Computed values

TiSiC$_2$ in P3m1, tantalum replacing titanium (site 1 of 3), 1 in 9 by PBE (remark: doubtful: it includes the strain energy of another functional's geometry) -> substitution energy E$_{sub}$ 0.35 eV